* thermal ALD of Rh on Rh(111) from Rh(Me-amd)(CO)2, then chd, doses: 10 Pa for 2 s then 100 Pa for 10 s, with 5 s purges, Me-amd: N,N'-dimethylacetamidinate, chd: 1,3-cyclohexadiene: a mean-field microkinetic model on optB88-vdW//rev-vdW-DF2 (worse than guessing on published processes) (remark: this model missed its lab check; the model has no sink for the precursor's carbon, so any that stays limits growth; no growth of Rh, with solid C favoured; that may be false, as this functional puts deposition too far uphill) net Rh growth per cycle (100 °C) 0.011 atoms/nm², net Rh growth per cycle (200 °C) 0.035 atoms/nm²
* bulk NiCl2 (R-3m), etch reaction NiCl2(s) + 2 H2O(g) → Ni(OH)2(g) + 2 HCl(g): ωB97M-V//r2SCAN+rVV10 (remark: only r2SCAN+rVV10 has a lab check's verdict) overall reaction energy per atom removed 4.33 eV
* hydroxylated wurtzite ZnO(0001) (5.6 bridging OH/nm²), surface Zn atom (bonded to 3 O, and to O of the adsorbate; 1.3 Å below the adsorbate-free surface's top heavy atom; Zn-O 1.96 to 2.00 Å, Zn-adsorbate O 1.93 Å) beside intact adsorbed acetic acid, coverage 0.92 per nm²: PBEsol ΔSCF on r2SCAN+rVV10 geometries (remark: the slab has an unscreened polarization field; the slab's own field lowers the top's lines by roughly 0.2 eV against the substrate's; at best metastable, as a reacted form is lower; a bond of the surface opens) core-level Zn 2p3/2 binding-energy shift (relative to the substrate's own line) -0.18 eV
* amorphous In-Ga-Zn oxide (In:Ga:Zn = 3:1:1), O atom (bonded to 2 In and 1 Ga; 2.90 Å from the defect) at an O vacancy (charge 0; the missing O was bonded to 3 In and 1 Ga; nearest metals Ga at 1.6 Å, In at 1.8 Å, In at 2.4 Å, In at 2.7 Å and In at 3.4 Å): r²SCAN (remark: not checked against measurements; a learned potential made the glass; with the core hole its sign may differ) initial-state O 1s binding-energy shift (relative to its element's mean in the defect-free film) -0.14 eV, initial-state O 1s binding-energy shift (relative to the same atom without the defect) -0.06 eV